the gas-phase protolysis Pt(NH2)2F4 + NH3 → Pt(NH2)3F3 + HF | transition-state theory with Eckart tunneling on PW6B95-D3(BJ)//ωB97X-D3(BJ) (remark: the same calculation in ωB97M-V missed its lab check on rates; spin-contaminated; a species has a lower, rearranged form; part of the path wasn't followed, so the barrier may be higher) | log10 rate constant (cm3 molecule-1 s-1, 100 °C, high-P limit): -24.1 | log10 rate constant (cm3 molecule-1 s-1, 200 °C, high-P limit): -22.1 | log10 rate constant (cm3 molecule-1 s-1, 300 °C, high-P limit): -20.8 | log10 rate constant (cm3 molecule-1 s-1, 400 °C, high-P limit): -19.9
adsorbed SiFN(CH₃)₂ on the Mo–Si-terminated t-MoSi₂(110) surface (t = tetragonal) | r2SCAN+rVV10//rev-vdW-DF2 (remark: the same calculation in rev-vdW-DF2 missed its lab check) | ΔE_form against gas-phase CH₄, NH₃, SiH₄, HF and H₂: -0.98 eV
amorphous In-Ga-Zn oxide (In:Ga:Zn = 1:2:1), O atom (bonded to 2 Ga and 1 Zn; 2.65 Å from the defect) at an O vacancy (charge +2; the missing O was bonded to 2 In, 1 Ga and 1 Zn; nearest metals In at 2.3 Å, In at 2.5 Å, Ga at 2.5 Å, Zn at 2.5 Å and In at 3.3 Å) | DFT-r2SCAN (remark: such values missed their lab check; a learned potential made the glass) | C_Q (e²qQ/h) of ¹⁷O: 5.18 MHz | asymmetry parameter η of the electric field gradient tensor: 0.49
amorphous In-Zn-O with In:Zn = 2:1, O atom (bonded to 4 In at 2.08 to 2.37 Å), pristine, quenched model 3 | DFT-r2SCAN (remark: such values missed their lab check; a learned potential made the glass) | C_Q (e²qQ/h) of ¹⁷O: -2.37 MHz | asymmetry parameter η of the electric field gradient tensor: 0.56